First-principles data

When a neutral Sn monovacancy (site 1 of 2) in beta-LiSn (24-atom cell, Li-rich) is calculated with DFT (PBEsol), the E_f is 0.3 eV.